DFT results

| formula | space group | case | theory | remark | result |
|---|---|---|---|---|---|
| β-gallia | C2/m | Ga self-interstitial (Ga<sub>i</sub>), overall spin moment 0 μB when the defect charge is +3, 1 μB when it is +2 | r²SCAN | one charge is never the lowest (negative U); the host also self-traps holes; such energies were too low in their lab check | vertical emission energy for radiative hole capture at charge state +2 1.27 eV |
| baddeleyite (zirconium oxide) | - | W incorporated on the Zr sublattice (WZr), overall spin moment 0 μB when the defect charge is +2, 1 μB when it is +1 | r²SCAN | the host also self-traps holes; such energies were too low in their lab check | vertical emission energy for radiative hole capture at charge state +1 1.57 eV; Franck-Condon photoionization energy for hole release from charge +2 3.19 eV |
| beta-trisilicon tetranitride | - | Ge incorporated on the N sublattice (GeN), N site, CN = 3 (Si), d<sub>avg</sub> = 1.73 Å, M = 0 μB (q = +1), 1 μB (q = 0) | HSE06 | one charge is never the lowest (negative U); such energies were too low in their lab check | vertical optical emission energy, conduction band to defect, charge +1 before capture 0.94 eV; vertical photoionisation energy for electron release from charge state 0 3.33 eV; vertical emission energy for radiative hole capture at charge state 0 2.43 eV; Franck-Condon photoionization energy for hole release from charge +1 4.83 eV |
| diamond cubic elemental silicon | - | B-vacancy complex (BSi–VSi), overall spin moment 0 μB when the defect charge is +1, 1 μB when it is 0 | r²SCAN | such energies were too low in their lab check | vertical optical emission energy, conduction band to defect, charge +1 before capture 0.55 eV; Franck-Condon photoionization energy for hole release from charge +1 0.22 eV |